{"compound": "fourth transition state in the aqueous cleavage of the Ge-N bond of GeF3-NH2 (a cluster model of the oxidised surface of a nitride of Ge) by OH⁻", "system": "3 further explicit waters, etchant at 1 mol/L, associative path; at this point: Ge-N breaks", "method": "ωB97M-V/SMD//B3LYP-D4", "Ge-N Wiberg bond order (bond to the leaving group)": 0.09, "intrinsic atomic orbital charge on the central Ge [e]": 1.82, "intrinsic atomic orbital charge on the leaving N [e]": -0.85}
{"compound": "HfO2/SiO2/Si(001)", "system": "O atom (bonded to 1 B at 1.36 Å and 1 Si at 1.67 Å with an angle of 136°; bonded to the added B; 0.3 Å into the Si from the Si/SiO2 interface at the channel's upper face) at a Si dangling bond (backed by two Si and one O) with B in place of the Si (charge 0; 1.0 Å into the Si from the Si/SiO2 interface at the channel's upper face) in a stack", "method": "r²SCAN ΔSCF on HSE06 geometries", "remark": "atoms' shifts narrowly missed their lab check; one small model of the interface; includes this model's interface dipole", "core-level O 1s binding-energy shift (relative to the mean line inside the amorphous SiO2 on the channel's upper face without the defect) [eV]": -0.62}